Calculated properties

TaW (Fd-3m) | DFT-r2SCAN | lattice constant a 6.448 Å | calculated density 18.07 g/cm³ | ⟨dNN⟩ 2.792 Å | minimum interatomic distance 2.792 Å
Fe3Al (Fm-3m), Cu substituting for Fe (next to 8 Fe), 1 in 24 | DFT-r2SCAN | lattice constant a 5.788 Å | average distance from the impurity site to the 8 nearest atoms 2.482 Å | per-atom volume change ΔV/V0 0.108 %
In3AlNP3 (Cm) | DFT-r2SCAN | lattice constant a 6.819 Å | b lattice parameter 3.939 Å | c 13.13 Å | calculated density 4.573 g/cm³ | ⟨dNN⟩ 2.344 Å | mean In NN distance 2.333 Å
Te4O9 (R-3), Zr substituting for Te (6-fold site), 1 in 8 | r²SCAN+rVV10 | lattice constant a 9.469 Å | c 14.12 Å | average distance from the impurity site to the 6 nearest atoms 2.083 Å | per-atom volume change ΔV/V0 0.593 %